tetragonal barium tungstate, at 6 GPa by DFT-r2SCAN → lattice constant a 5.531 Å, lattice constant c 12.19 Å, density 6.858 g/cm³, mean distance to the nearest neighbour 1.924 Å, shortest distance from W to its first shell of neighbours 1.778 Å, longest distance from W to its first shell of neighbours 1.778 Å [lab value: BaWO4 (tetragonal, I41/a) at ambient pressure: a = 5.614, c = 12.715 Å, density = 6.4 g/cm³]
In6CdZn2Y3 (C2/m), +2% uniaxial strain along [010] by DFT-r2SCAN → lattice constant a 11.00 Å, lattice constant b 6.520 Å, lattice constant c 7.754 Å, density 7.161 g/cm³, mean distance to the nearest neighbour 3.147 Å, shortest distance from Y to its first shell of neighbours 3.142 Å
Pd2Ge (P4/nmm) by DFT-r2SCAN → lattice constant a 3.804 Å, lattice constant c 6.415 Å, density 10.21 g/cm³, mean distance to the nearest neighbour 2.445 Å, mean distance from Ge to its 9 nearest neighbours 2.623 Å [lab value: Pd2Ge (Fe2P type, P-62m): density = 10.69 g/cm³ (X-ray density)]
GeSe2 (germanium diselenide) (P63mc) by r2SCAN+rVV10 → lattice constant a 3.597 Å, lattice constant c 12.26 Å, density 5.575 g/cm³, mean distance to the nearest neighbour 2.557 Å, shortest distance from Se to its first shell of neighbours 2.557 Å, longest distance from Se to its first shell of neighbours 2.559 Å [lab value: GeSe2 (orthorhombic): density = 4.345 g/cm³]